Simulation summary

At the r2SCAN+rVV10 level, a pseudomorphic Rh film on Ag(110) (remark: this method missed its lab check on wetting) shows an energy per atom to add monolayer 1 from the unstrained bulk metal (negative if it wets) of 1.51 eV, an energy per atom to add monolayer 2 from the unstrained bulk metal of 0.07 eV, an energy per atom to add monolayer 3 from the unstrained bulk metal of 0.33 eV, a change in surface energy from the first monolayer, against the bulk metal of 2.05 J/m², a binding energy per atom of the first monolayer against free atoms (positive if bound) of 4.28 eV and an energy per atom to bury the first monolayer under the substrate's top layer of -0.55 eV.
At the rev-vdW-DF2 level, a pseudomorphic Ta film on Pt(110) (remark: the same calculation in r2SCAN+rVV10 missed its lab check on wetting) shows an energy per atom to add monolayer 1 from the unstrained bulk metal (negative if it wets) of -0.77 eV, an energy per atom to add monolayer 2 from the unstrained bulk metal of 0.31 eV, an energy per atom to add monolayer 3 from the unstrained bulk metal of -0.06 eV, a change in surface energy from the first monolayer, against the bulk metal of -1.11 J/m², a binding energy per atom of the first monolayer against free atoms (positive if bound) of 9.02 eV and an energy per atom to bury the first monolayer under the substrate's top layer of -1.33 eV.
At the r2SCAN+rVV10 level, a pseudomorphic Hf film on Nb(100) (remark: this method missed its lab check on wetting) shows an energy per atom to add monolayer 1 from the unstrained bulk metal (negative if it wets) of -0.54 eV, an energy per atom to add monolayer 2 from the unstrained bulk metal of 0.25 eV, an energy per atom to add monolayer 3 from the unstrained bulk metal of 0.09 eV, a change in surface energy from the first monolayer, against the bulk metal of -0.79 J/m², a binding energy per atom of the first monolayer against free atoms (positive if bound) of 7.22 eV and an energy per atom to bury the first monolayer under the substrate's top layer of 0.89 eV.
According to RPBE, a pseudomorphic Nb film on Pd(100) (remark: the same calculation in r2SCAN+rVV10 missed its lab check on wetting; the program warned about an electronic state; the slab's magnetism may be an artefact) has an energy per atom to add monolayer 1 from the unstrained bulk metal (negative if it wets) of 0.21 eV, an energy per atom to add monolayer 2 from the unstrained bulk metal of -0.34 eV, an energy per atom to add monolayer 3 from the unstrained bulk metal of 0.28 eV, a change in surface energy from the first monolayer, against the bulk metal of 0.43 J/m², a binding energy per atom of the first monolayer against free atoms (positive if bound) of 6.17 eV and an energy per atom to bury the first monolayer under the substrate's top layer of -1.36 eV.
At the RPBE level, a pseudomorphic Al film on Mo(100) (remark: the same calculation in r2SCAN+rVV10 missed its lab check on wetting) shows an energy per atom to add monolayer 1 from the unstrained bulk metal (negative if it wets) of -1.54 eV, an energy per atom to add monolayer 2 from the unstrained bulk metal of 0.13 eV, an energy per atom to add monolayer 3 from the unstrained bulk metal of -0.18 eV, a change in surface energy from the first monolayer, against the bulk metal of -2.44 J/m², a binding energy per atom of the first monolayer against free atoms (positive if bound) of 4.69 eV and an energy per atom to bury the first monolayer under the substrate's top layer of 1.76 eV.
According to rev-vdW-DF2, a pseudomorphic Ti film on Pt(111) (remark: the same calculation in r2SCAN+rVV10 missed its lab check on wetting) has an energy per atom to add monolayer 1 from the unstrained bulk metal (negative if it wets) of -0.62 eV, an energy per atom to add monolayer 2 from the unstrained bulk metal of -0.16 eV, an energy per atom to add monolayer 3 from the unstrained bulk metal of 0.13 eV, a change in surface energy from the first monolayer, against the bulk metal of -1.47 J/m², a binding energy per atom of the first monolayer against free atoms (positive if bound) of 6.01 eV and an energy per atom to bury the first monolayer under the substrate's top layer of -1.50 eV.
According to rev-vdW-DF2, pseudomorphic Co on Ir(111) (remark: the same calculation in r2SCAN+rVV10 missed its lab check on wetting) has an energy per atom to add monolayer 1 from the unstrained bulk metal (negative if it wets) of 0.18 eV, an energy per atom to add monolayer 2 from the unstrained bulk metal of 0.03 eV, an energy per atom to add monolayer 3 from the unstrained bulk metal of 0.28 eV, a change in surface energy from the first monolayer, against the bulk metal of 0.44 J/m², a binding energy per atom of the first monolayer against free atoms (positive if bound) of 4.99 eV and an energy per atom to bury the first monolayer under the substrate's top layer of -0.21 eV.
According to r2SCAN+rVV10, a pseudomorphic Ti film on Au(111) (remark: this method missed its lab check on wetting) has an energy per atom to add monolayer 1 from the unstrained bulk metal (negative if it wets) of 0.26 eV, an energy per atom to add monolayer 2 from the unstrained bulk metal of -0.29 eV, an energy per atom to add monolayer 3 from the unstrained bulk metal of 0.13 eV, a change in surface energy from the first monolayer, against the bulk metal of 0.58 J/m², a binding energy per atom of the first monolayer against free atoms (positive if bound) of 4.61 eV and an energy per atom to bury the first monolayer under the substrate's top layer of -0.90 eV.
According to RPBE, a pseudomorphic Ta film on Ir(100) (remark: the same calculation in r2SCAN+rVV10 missed its lab check on wetting) has an energy per atom to add monolayer 1 from the unstrained bulk metal (negative if it wets) of -0.30 eV, an energy per atom to add monolayer 2 from the unstrained bulk metal of -0.12 eV, an energy per atom to add monolayer 3 from the unstrained bulk metal of 0.22 eV, a change in surface energy from the first monolayer, against the bulk metal of -0.63 J/m², a binding energy per atom of the first monolayer against free atoms (positive if bound) of 7.77 eV and an energy per atom to bury the first monolayer under the substrate's top layer of -1.04 eV.
At the r2SCAN+rVV10 level, a pseudomorphic Cu film on Mo(110) (remark: this method missed its lab check on wetting) shows an energy per atom to add monolayer 1 from the unstrained bulk metal (negative if it wets) of -0.17 eV, an energy per atom to add monolayer 2 from the unstrained bulk metal of 0.13 eV, an energy per atom to add monolayer 3 from the unstrained bulk metal of 0.20 eV, a change in surface energy from the first monolayer, against the bulk metal of -0.39 J/m², a binding energy per atom of the first monolayer against free atoms (positive if bound) of 4.31 eV and an energy per atom to bury the first monolayer under the substrate's top layer of 1.12 eV.
According to DFT (PBEsol), a pseudomorphic Fe film on Zn(0001) (remark: the same calculation in r2SCAN+rVV10 missed its lab check on wetting) has an energy per atom to add monolayer 1 from the unstrained bulk metal (negative if it wets) of 1.03 eV, an energy per atom to add monolayer 2 from the unstrained bulk metal of 0.04 eV, an energy per atom to add monolayer 3 from the unstrained bulk metal of 0.16 eV, a change in surface energy from the first monolayer, against the bulk metal of 2.83 J/m², a binding energy per atom of the first monolayer against free atoms (positive if bound) of 4.63 eV and an energy per atom to bury the first monolayer under the substrate's top layer of -0.74 eV.
At the r2SCAN+rVV10 level, a pseudomorphic Rh film on Al(111) (remark: this method missed its lab check on wetting) shows an energy per atom to add monolayer 1 from the unstrained bulk metal (negative if it wets) of -0.48 eV, an energy per atom to add monolayer 2 from the unstrained bulk metal of 0.53 eV, an energy per atom to add monolayer 3 from the unstrained bulk metal of 0.03 eV, a change in surface energy from the first monolayer, against the bulk metal of -1.12 J/m², a binding energy per atom of the first monolayer against free atoms (positive if bound) of 6.27 eV and an energy per atom to bury the first monolayer under the substrate's top layer of -0.97 eV.
At the DFT (PBEsol) level, a coherent epitaxial W layer on a one-monolayer-thick MoS2 sheet (remark: the same calculation in r2SCAN+rVV10 missed its lab check on wetting) shows an energy per atom to add monolayer 1 from the unstrained bulk metal (negative if it wets) of 3.05 eV, an energy per atom to add monolayer 2 from the unstrained bulk metal of 0.05 eV, an energy per atom to add monolayer 3 from the unstrained bulk metal of 0.65 eV, a change in surface energy from the first monolayer, against the bulk metal of 5.72 J/m² and a binding energy per atom of the first monolayer against free atoms (positive if bound) of 6.09 eV.
According to RPBE, a pseudomorphic Fe film on Ir(110) (remark: the same calculation in r2SCAN+rVV10 missed its lab check on wetting) has an energy per atom to add monolayer 1 from the unstrained bulk metal (negative if it wets) of -0.54 eV, an energy per atom to add monolayer 2 from the unstrained bulk metal of 0.27 eV, an energy per atom to add monolayer 3 from the unstrained bulk metal of -0.04 eV, a change in surface energy from the first monolayer, against the bulk metal of -0.81 J/m², a binding energy per atom of the first monolayer against free atoms (positive if bound) of 4.81 eV and an energy per atom to bury the first monolayer under the substrate's top layer of 0.39 eV.
According to DFT (PBEsol), a pseudomorphic Ta film on Hf(0001) (remark: the same calculation in r2SCAN+rVV10 missed its lab check on wetting) has an energy per atom to add monolayer 1 from the unstrained bulk metal (negative if it wets) of 0.87 eV, an energy per atom to add monolayer 2 from the unstrained bulk metal of 0.13 eV, an energy per atom to add monolayer 3 from the unstrained bulk metal of 0.27 eV, a change in surface energy from the first monolayer, against the bulk metal of 1.62 J/m², a binding energy per atom of the first monolayer against free atoms (positive if bound) of 8.06 eV and an energy per atom to bury the first monolayer under the substrate's top layer of -0.34 eV.
According to DFT (PBEsol), a pseudomorphic Fe film on V(100) (remark: the same calculation in r2SCAN+rVV10 missed its lab check on wetting) has an energy per atom to add monolayer 1 from the unstrained bulk metal (negative if it wets) of -0.13 eV, an energy per atom to add monolayer 2 from the unstrained bulk metal of 0.02 eV, an energy per atom to add monolayer 3 from the unstrained bulk metal of 0.04 eV, a change in surface energy from the first monolayer, against the bulk metal of -0.24 J/m², a binding energy per atom of the first monolayer against free atoms (positive if bound) of 5.79 eV and an energy per atom to bury the first monolayer under the substrate's top layer of -0.05 eV.